Computed values

- HfW3Mo4N8 (Pm, #6), carbon dopant on a nitrogen site (site 2 of 8), on 1 of 16 sublattice sites: HSE06 DOS within ~0.4 eV of E_F 0.262 states/eV per atom
- ZrVMo2N4 (P2/m, #10): r²SCAN+SOC DOS within ~0.4 eV of E_F 0.447 states/eV per atom
- dinickel boride (Pnma, #62), neutral interstitial oxygen, 24-atom simulation cell: r²SCAN+rVV10 DOS within ~0.4 eV of E_F 0.467 states/eV per atom
- TaMo4CN4 (P3m1, #156): r2SCAN DOS within ~0.4 eV of E_F 0.381 states/eV per atom
- Pd2AgAuZn (Cmcm): LDA DOS within ~0.4 eV of E_F 0.276 states/eV per atom
- Ta5WC6 (C2/m): r²SCAN+SOC (remark: doubtful) DOS within ~0.4 eV of E_F 0.344 states/eV per atom
- Sc3C2Sb (P63/mmc, #194), neutral scandium on the antimony site, 36-atom simulation cell: HISS DOS within ~0.4 eV of E_F 0.271 states/eV per atom
- Zr3Ti3Sn2Si (P-62m, #189): r²SCAN+rVV10 DOS within ~0.4 eV of E_F 0.568 states/eV per atom
- Zr2BiO2 (I4/mmm, #139), neutral bismuth vacancy defect, 25-atom simulation cell: PBEsol DOS within ~0.4 eV of E_F 0.448 states/eV per atom
- MoAl4 (Cm), Bi substituting for Mo (11-fold site), 1 in 6: PBEsol DOS within ~0.4 eV of E_F 0.326 states/eV per atom
- Hf6N2O (P-31m, #162), selenium dopant on a nitrogen site, on 1 of 6 sublattice sites: optB88-vdW DOS within ~0.4 eV of E_F 0.627 states/eV per atom
- Pd2SnP (Pnma), As substituting for P, 1 in 8: optB88-vdW DOS within ~0.4 eV of E_F 0.317 states/eV per atom
- Y2Au2Zn2Hg (C2/m, #12): r2SCAN DOS within ~0.4 eV of E_F 0.494 states/eV per atom, ΔH_mix relative to Y2Au2Zn3 (C2/m) and Y2Au2Hg3 (C2/m) -17.19 meV/atom
- TaPd (P4/nmm), Ca substituting for Ta, 1 in 16: GAM DOS within ~0.4 eV of E_F 0.544 states/eV per atom
- Mg3ZrPd4 (P4/mmm, #123): r2SCAN DOS within ~0.4 eV of E_F 0.484 states/eV per atom
- CaAgF4 (I4/mcm, #140): AM05 (remark: doubtful: the average over energy may be far from the value at the Fermi level itself, and can even change the other way) DOS within ~0.4 eV of E_F 0.441 states/eV per atom
- Sr2NiCu3Si2 (P3m1, #156), neutral silicon on the copper site (site 2 of 3), 32-atom simulation cell: BEEF-vdW DOS within ~0.4 eV of E_F 0.414 states/eV per atom
- TiTa3Co8 (P-4m2, #115), scandium dopant on a tantalum site (next to 12 Co and 4 Ta), on 1 of 6 sublattice sites: r2SCAN DOS within ~0.4 eV of E_F 1.047 states/eV per atom, spin polarization near the Fermi level -4.47 %, total spin magnetic moment of the cell 20.41 Bohr magnetons, maximum spin magnetic moment on a single atom 1.484 Bohr magnetons
- WMoRu3Co3 (P-6m2): SG4 DOS within ~0.4 eV of E_F 0.958 states/eV per atom
- AuIn2 (Fm-3m): HSEsol (remark: doubtful) DOS within ~0.4 eV of E_F 0.249 states/eV per atom
- Ag9ZnIn2 (P4/mmm, #123): PBEsol DOS within ~0.4 eV of E_F 0.297 states/eV per atom
- ZrMo2VS8 (Pmm2, #25), arsenic dopant on a sulfur site (next to 2 Mo and 1 V), on 1 of 16 sublattice sites: HSE06+D3(BJ) DOS within ~0.4 eV of E_F 0.354 states/eV per atom
- Sc4Ir3Ag (R-3m, #166), neutral iridium on the silver site, 32-atom simulation cell: PBEsol DOS within ~0.4 eV of E_F 0.460 states/eV per atom
- LaNi4Cu (F-43m, #216): r2SCAN DOS within ~0.4 eV of E_F 0.968 states/eV per atom